crystal  space group  system  theory  result
SSeSn  -  sheet  PET-OMAD-S (machine-learned potential)  lowest optical-branch frequency at the BZ center (negative for an imaginary mode) 135.0 cm^-1
C₃Mo₂N₄Ti₅  Cm  -  MACE-MPA-0 (machine-learned potential)  mean atomic volume 9.9 A^3/atom
LaYFe2O6  P4/mmm  -  GGA-PBE  mean density of states in a window of roughly ±0.2 eV centred on EF 0.496 states/eV per atom; spin polarization around the Fermi energy -64.42 %; maximum site-projected spin moment 2.380 Bohr magnetons
Au₃Bi₂PS₆  P-3m1  -  GGA-PBEsol  formation enthalpy -0.05 eV/atom